According to r²SCAN+rVV10 on rev-vdW-DF2 geometries, an ordered monolayer of the amine C4H11N (R-NH2 → RNH2*, R = butyl) on bare Ru(0001) (remark: not checked against measurements; a small difference, which magnifies errors) has a reaction energy per added molecule (on going from 3.97 to 4.54 per nm², negative if favourable) of -0.7 eV and a reaction energy per added molecule (on going from 4.54 to 5.29 per nm², negative if favourable) of -1.2 eV.
According to ωB97M-V//r²SCAN+rVV10, an inhibitor layer of aniline (bound by aniline → C6H6N* + H*) on bare amorphous Al2O3 substrate (1.11 nm² periodic slab model) (remark: r2SCAN+rVV10 missed its lab check on layers' densities and losses; one patch of a glass that a learned potential made) has a reaction energy per added molecule (from 0 to 0.9 per nm²) of -2.02 eV, a reaction energy per added molecule (from 0.9 to 1.8 per nm²) of -1.38 eV, a reaction energy per added molecule (from 1.8 to 2.7 per nm²) of -1.28 eV and a reaction energy per added molecule (from 2.7 to 3.6 per nm²) of -0.95 eV.
According to rev-vdW-DF2//r²SCAN+rVV10, an inhibitor layer of phenylphosphonic acid (bound by PhPO3H2 + OH* → PC6H6O3* + H2O) on amorphous SiO2 with 4.1 OH per nm² (1.45 nm² cell) (remark: r2SCAN+rVV10 missed its lab check on layers' densities and losses; one patch of a glass that a learned potential made; the slab has a lower form) has a reaction energy per added molecule (from 0 to 0.7 per nm²) of -0.91 eV, a reaction energy per added molecule (from 0.7 to 1.4 per nm²) of -0.62 eV, a reaction energy per added molecule (from 1.4 to 2.1 per nm²) of -1.30 eV, a reaction energy per added molecule (from 2.1 to 2.8 per nm²) of -0.31 eV, a reaction energy per added molecule (from 2.8 to 3.4 per nm²) of -0.10 eV and a reaction energy per added molecule (from 3.4 to 4.1 per nm²) of 0.06 eV.
According to r²SCAN+rVV10, an inhibitor layer of trimethoxy(phenyl)silane (bound by SiPh(OMe)3 → SiC9H13O3* + ½ H2) on clean tungsten (110) surface (1.48 nm² periodic slab model) (remark: this method missed its lab check on layers' densities and losses) has a reaction energy per added molecule (from 0 to 0.7 per nm²) of -3.84 eV.
At the optB88-vdW on rev-vdW-DF2 geometries level, an ordered monolayer of the thiol C18H38S (R-SH → RS* + H*, R = octadecyl, H* on a surface anion) on pristine (-111) facet of monoclinic-phase HfO2 (remark: not checked against measurements; a small difference, which magnifies errors; at one density or more, protons moved, so the layer isn't quite the equation's product) shows a reaction energy per added molecule (on going from 2.29 to 4.58 per nm², negative if favourable) of -2.9 eV.
At the BEEF-vdW on rev-vdW-DF2 geometries level, an ordered monolayer of the phosphonic acid C8H19O3P (R-PO(OH)2 → RPO3* + H2, R = octyl) on bare Cu(111) (remark: not checked against measurements; a small difference, which magnifies errors) shows a reaction energy per added molecule (on going from 3.64 to 4.55 per nm², negative if favourable) of -2.1 eV.
At the RPBE//r²SCAN+rVV10 level, an inhibitor layer of HCOOH (bound by HCOOH → CHO2* + ½ H2) on clean molybdenum (110) surface (1.54 nm² periodic slab model) (remark: r2SCAN+rVV10 missed its lab check on layers' densities and losses; its electronic state is in doubt; the full layer is bonded otherwise than a lone molecule) shows a reaction energy per added molecule (from 7.2 to 7.8 per nm²) of 1.09 eV.
According to optB88-vdW//r²SCAN+rVV10, an inhibitor layer of methanethiol (bound by MeSH → CH3S* + ½ H2) on bare TiN(100) (1.78 nm² cell) (remark: r2SCAN+rVV10 missed its lab check on layers' densities and losses; its electronic state is in doubt) has a reaction energy per added molecule (from 0 to 0.6 per nm²) of -1.25 eV, a reaction energy per added molecule (from 0.6 to 1.1 per nm²) of -1.28 eV, a reaction energy per added molecule (from 1.1 to 2.2 per nm²) of -1.23 eV, a reaction energy per added molecule (from 2.2 to 2.8 per nm²) of -1.33 eV, a reaction energy per added molecule (from 2.8 to 3.4 per nm²) of -1.33 eV and a reaction energy per added molecule (from 3.4 to 3.9 per nm²) of -1.27 eV.
According to optB88-vdW//r²SCAN+rVV10, an inhibitor layer of butanethiol (bound by BuSH → C4H9S* + ½ H2) on clean cobalt (0001) surface (1.47 nm² periodic slab model) (remark: r2SCAN+rVV10 missed its lab check on layers' densities and losses) has a reaction energy per added molecule (from 4.1 to 4.8 per nm²) of -2.15 eV, a reaction energy per added molecule (from 4.8 to 5.4 per nm²) of -1.69 eV, a reaction energy per added molecule (from 5.4 to 6.1 per nm²) of -1.71 eV and a reaction energy per added molecule (from 6.1 to 6.8 per nm²) of 1.33 eV.